DFT results

crystal & space group & functional & result \\
\hline
Cs2Ag2ZrS4 & C222 & r²SCAN & density 4.376 g/cm³; mean distance to the nearest neighbour 2.731 Å; lattice constant a 6.163 Å; lattice constant b 14.04 Å; lattice constant c 6.148 Å; mean distance from Cs to its 18 nearest neighbours 4.009 Å \\
sodium gold carbide NaAuC₂ & C2/m & r²SCAN & density 5.607 g/cm³; mean distance to the nearest neighbour 1.791 Å; mean distance from Au to its 2 nearest neighbours 1.981 Å \\
CuInSiSe₄ & I-4 & r²SCAN & density 4.917 g/cm³; mean distance to the nearest neighbour 2.356 Å; lattice constant a 5.834 Å; lattice constant c 10.37 Å; mean distance from the In site to its 4 nearest neighbours 2.616 Å \\
Cu₂AsTe & P-6m2 & r²SCAN & density 7.555 g/cm³; mean distance to the nearest neighbour 2.545 Å; lattice constant a 4.004 Å; lattice constant c 5.219 Å; mean distance from the Cu site to its 8 nearest neighbours 2.644 Å \\
Al₃As₂Sb & Cmc2₁ & r²SCAN & density 3.911 g/cm³; mean distance to the nearest neighbour 2.492 Å; lattice constant a 4.122 Å; lattice constant b 21.43 Å; lattice constant c 6.779 Å; mean distance from the Al site to its 4 nearest neighbours 2.533 Å \\
AlB3N3As & Cm & r²SCAN & density 3.498 g/cm³; mean distance to the nearest neighbour 1.586 Å; lattice constant a 12.61 Å; lattice constant b 2.831 Å; lattice constant c 4.921 Å; β of the conventional cell 107.7 ° \\
Hg₃SeTe₂ & Imm2 & r²SCAN & density 7.747 g/cm³; mean distance to the nearest neighbour 2.737 Å; lattice constant a 4.565 Å; lattice constant b 13.69 Å; lattice constant c 6.420 Å; mean distance from the Hg site to its 4 nearest neighbours 2.792 Å \\
Nb3Mo & P4/mmm & r²SCAN & density 8.991 g/cm³; mean distance to the nearest neighbour 2.822 Å; lattice constant a 4.608 Å; lattice constant c 3.258 Å; mean distance from the Nb site to its first shell of neighbours 2.975 Å \\
Ti-Ir-Pd-Al compound Ti₃Ir₂PdAl₃ & P-62m & r²SCAN & density 8.646 g/cm³; mean distance to the nearest neighbour 2.602 Å; lattice constant a 7.235 Å; lattice constant c 3.031 Å; mean distance from the Pd site to its 6 nearest neighbours 2.518 Å \\
CaZn₂SeO₆ & R3 & r²SCAN & density 5.216 g/cm³; mean distance to the nearest neighbour 1.890 Å; lattice constant a 5.210 Å; lattice constant c 14.05 Å; mean distance from the Se site to its 6 nearest neighbours 1.813 Å \\
ordered Ta₁.₅Nb₀.₅W & Cmm2 & r²SCAN & density 16.12 g/cm³; mean distance to the nearest neighbour 2.763 Å; lattice constant a 3.236 Å; lattice constant b 4.633 Å; lattice constant c 13.79 Å; mean distance from the Nb site to its 8 nearest neighbours 2.854 Å \\
W-Nb compound W₄Nb₃ & R-3m & r²SCAN & density 14.41 g/cm³; mean distance to the nearest neighbour 2.743 Å; lattice constant a 4.540 Å; lattice constant c 19.64 Å; mean distance from the W site to its 8 nearest neighbours 2.779 Å \\
rubidium cadmium hydride Rb₃CdH₅ & I4/mcm & r²SCAN & density 3.229 g/cm³; mean distance to the nearest neighbour 2.320 Å; lattice constant a 7.959 Å; lattice constant c 12.14 Å; mean distance from the Rb site to its first shell of neighbours 3.117 Å \\
Mo-Ag-Ga compound MoAgGa₂ & P4/mmm & r²SCAN & density 9.274 g/cm³; mean distance to the nearest neighbour 2.728 Å; lattice constant a 4.206 Å; lattice constant c 3.474 Å; mean distance from the Mo site to its 12 nearest neighbours 2.810 Å \\
Mg-Cu-Ag compound Mg₄CuAg & P4/mmm & r²SCAN & density 4.041 g/cm³; mean distance to the nearest neighbour 2.777 Å; lattice constant a 3.257 Å; lattice constant c 10.41 Å; mean distance from the Cu site to its 8 nearest neighbours 2.731 Å \\
TlPS₂Se₂ & C2 & r²SCAN & density 4.563 g/cm³; mean distance to the nearest neighbour 2.199 Å; lattice constant a 8.376 Å; lattice constant b 9.386 Å; lattice constant c 5.848 Å; β of the conventional cell 133.6 ° \\